Simulation summary

AM05 run on Cu3TaNbO8 in P1 (remark: not the ground state; doubtful: it includes the strain energy of another functional's geometry) finished: E_mix (ref. Cu3Nb2O8 and Cu3Ta2O8, both P-1) = 0.395 meV/atom